formula, case, functional, remark, energy to remove a neutral SiHCl2 fragment to infinity without any relaxation [eV]
"Si(110), with one H on each top Si atom, then modified (added HCl: 3.2 per nm²)", "recoil ejection of SiHCl2 from the surface, kick along the outward normal to the group SiHCl2 as a whole, which has 1 Si-Si bond to the surface and whose Si lies 1.43 Å below the highest atom, 1.25 nm² cell at 0 K", r2SCAN+rVV10 on r2SCAN geometries, the same calculation in r2SCAN missed its lab check on differences between elements' cohesive energies, 3.19
slab of Si0.5Ge0.5(100)-(2×1) with each dimer atom capped by a single H and HCl subsequently added at an areal density of 4.9 nm⁻², "recoil ejection of SiHCl2 from the surface, COM kick to SiHCl2 along the outward normal, 1 Si-Ge bond to slab, group's Si at depth 2.42 Å from topmost atom, A_cell = 1.22 nm², T = 0 K", r2SCAN+rVV10 on r2SCAN geometries, not checked against measurements, 2.83